DFT results

## monoclinic Bi2OSe2 (space group C2/m)
DFT (LDA) results
volume: 24.3 Å³/atom